r²SCAN ΔSCF on r²SCAN+rVV10 geometries gives a surface Hf atom (bonded to 6 O, and to F of the adsorbate; 1.7 Å below the adsorbate-free surface's top heavy atom; Hf-O 2.12 to 2.26 Å, Hf-adsorbate F 1.97 Å; one of 2 alike) beside reacted NF3 (split into FN (on O) and 2 × F (on Hf)) on hydroxylated (-111) face of monoclinic-phase HfO₂ bearing 2.3 terminal and 2.3 bridging OH groups per square nanometer (surface coverage 0.76 nm⁻²) (remark: its lab check passed, but had no case like this; other products may be lower; less sure for a transition metal in a compound) a core-level Hf 4f7/2 binding-energy shift (relative to the substrate's own line) of 0.04 eV, an initial-state part of the Hf 4f7/2 shift (relative to the substrate's own line) of -0.17 eV and a final-state (screening) part of the Hf 4f7/2 shift (relative to the substrate's own line) of 0.21 eV.